Calculated properties

Calculations on zinc-blende ZnSe (#216) ((110)-plane biaxial strain: -1%) with HSE06 yield a theoretical Eg^dir of 2.443 eV. Experiment gives unstrained ZnSe (F-43m) a band gap of 2.8 eV (bulk).